Q: What does PBEsol + Kubo-Greenwood give for randomly distributed Br_Al substitutional defects in aluminum (space group Fm-3m, no. 225) (2.9 per 100 lattice sites, atoms at rest, averaged over directions) (remark: many defects may have changed form on relaxing)?
A: The ρ$_{0}$ is 10.6 micro-ohm cm and the residual resistivity per unit defect concentration is 3.7 μΩ cm per % of sites.

Task: estimate the LDA + Kubo-Greenwood on PBEsol geometries result for amorphous Ni54Al36O10 (melt-quenched, atoms at rest) (remark: the same calculation in r2SCAN missed its lab check on glasses; its elements have begun to separate, so it may depend on the cell's size; a learned potential made the glass).
Answer: ρ$_{res}$ 119 micro-ohm cm